First-principles data

According to HSE06, Cu2CsCl2I in No. 11 has a shortest interatomic distance of 2.366 Å.

At the PBEsol level, a (101)-oriented AlPd2Pt surface in No. 140 (4.4-Å-thick slab) shows a D(E) averaged from about 0.2 eV below to about 0.2 eV above EF of 0.967 states/eV per atom.

At the PBEsol level, a (10-10)-oriented Ti3Zr3SiAs2 surface in No. 189 (12.0-Å-thick slab) shows a vacuum work function of 3.7 eV.

At the HSE06 level, Hf substituting for Ca in Sr3CaZn4 in P4/mmm (1 in 4) shows a D(E) averaged from about 0.4 eV below to about 0.4 eV above EF of 0.595 states/eV per atom.